DFT results

tetragonal HfO₄Zr [I4₁/a], +2.4% strain applied along the [001] axis | PET-OMat-S (machine-learned potential) | volume: 12 Å^3/atom
hexagonal GaInSSe [P6̄m2], ε_biax = -0.75% in the (0001) plane | PBE+D3(BJ) | softest optical mode frequency at q = 0 (negative if unstable): 19.26 cm^-1
In5NP4 [R3m] | GFN1-xTB (tight binding) | c44: 19.93 GPa | polycrystalline Poisson's ratio ν (Hill average): 0.337 | HV (empirical estimate): 3.636 GPa | aggregate compressional wave velocity VP: 4.533 km s⁻¹ | transverse wave speed cT in a polycrystalline solid: 2.248 km s⁻¹ | Debye temperature from elastic constants: 257.5 K
schafarzikite-type NiO₄Sb₂ | DFT (PBE) (remark: not the ground state) | magnetic moment: 0.3 μ_B/atom